Calculated properties

At the DFT-PBEsol level, PbMg4TeS2Se2 (space group Cm, #8) shows a directional harmonic mean hole mass ⟨1/mh*⟩⁻¹ of 0.470 m0, a GH of 31.80 GPa, a VRH Young's modulus of 80.01 GPa, a highest Γ-point phonon frequency of the simulation cell of 304.5 1/cm, a mixing energy relative to PbMg4S3Se2 and PbMg4Te3Se2 in the C2/m structure of 8.475 meV/atom and an isotropic Poisson ratio (VRH) of 0.258.